DFT results

- AlN(0001) with 3/4 ML of F (1 ML = one per top-layer Al atom), surface Al atom (bonded to F and 3 N; 1.8 Å below the adsorbate-free surface's top heavy atom; Al-F 1.66 Å, Al-N 1.88 to 1.91 Å) beside intact adsorbed Hf(NMe2)4, coverage = 1.00/nm2: HSE06 ΔSCF on r2SCAN+rVV10 geometries (remark: its lab check passed, but had no case like this; the slab has an unscreened polarization field; partly dissociated, with a bond stretched by over 18%; the slab's own field lowers the top's lines by roughly 0.55 eV against the substrate's; a bond of the surface opens) ΔEB(Al 2p3/2) relative to the substrate line -0.38 eV